Simulation summary

Crystal & Space group & System & Functional & Remark & Electron work function [eV] \\
\hline
hexagonal MoSeTe & #186 & two-dimensional structure, N = 4 layers & DFT-LDA & doubtful & 5.52 \\
awaruite (Ni$_3$Fe) & - & (111)-oriented surface, 8.2 Å thick layer & DFT (PBE) & - & 5.01 \\